DFT results

RbLuZnSe3 in Cmcm / HSE06 / calculated band-gap energy: 3.13 eV
Y<sub>5</sub>Zr<sub>3</sub>Ni<sub>16</sub>As<sub>12</sub> in P-62m / r²SCAN / ρ: 7.79 g cm⁻³ / energy relative to competing phases: -26 meV per atom / cohesive energy: 4.96 eV/atom / density of states at the Fermi level: 0.50 per eV per atom